Computed values

Compound; Space group; Case; Functional; Remark; Result
NaCl(100) covered by Ru(10-10); -; -; r2SCAN+rVV10; -; "shortest film–substrate distance 2.61 Å; interface dipole barrier 1.72 eV"
InPd4Sn; Pmc2_1; (001) face; r²SCAN; -; surface energy σ 1.23 J m⁻²
polar orthorhombic hafnia-structured ZrO2(210) covered by Ta(110); -; -; r2SCAN+rVV10 with HSE06 band edges; -; ΦBn 1.25 eV
KMgH3(100) covered by PtSb(10-10); -; -; r2SCAN+rVV10; this method failed a lab check: work of separation; W_sep 0.550 J m⁻²
P21/c La2Si2O7(011) on P2/c GdTaO4(001); -; -; r2SCAN+rVV10 with HSE06 band edges; 4f levels left out; "Ev(film) - Ev(substrate) -0.273 eV; Ec(film) - Ec(substrate) 1.07 eV"
ZrMo2(111)/GaF3(01-12) Schottky contact; -; -; r2SCAN+rVV10 with HSE06 band edges; this method failed a lab check: a barrier's change between two metals on one substrate; "ΦBn 0.668 eV; ΦBp 7.09 eV"
MgO(100) covered by WSi2(001), fit 2; -; -; r2SCAN+rVV10; this method failed a lab check: work of separation; W_sep 0.697 J m⁻²
CaSc2O4(101) covered by AlN(10-10); -; -; r2SCAN+rVV10 with HSE06 band edges; -; "Ev(film) - Ev(substrate) 1.58 eV; Ec(film) - Ec(substrate) 2.03 eV"
polar orthorhombic hafnia-structured HfO2(210) covered by Hf(0001); -; -; r2SCAN+rVV10; -; metal–substrate distance 1.40 Å
t-HfO2(100) covered by MnO2(100); -; -; r2SCAN+rVV10 with HSE06 band edges; -; "Ev(film) - Ev(substrate) 0.524 eV; Ec(film) - Ec(substrate) -4.01 eV"
hexagonal La(0001)/ZrSiO4(100) Schottky contact; -; -; r2SCAN+rVV10 with HSE06 band edges; this method failed a lab check: a barrier's change between two metals on one substrate; "ΦBn 1.07 eV; ΦBp 5.42 eV"
LaSb(100)/SnO2(100) Schottky contact, fit 2; -; -; r2SCAN+rVV10 with HSE06 band edges; this method failed a lab check: a barrier's change between two metals on one substrate; "ΦBn -0.577 eV; ΦBp 3.43 eV"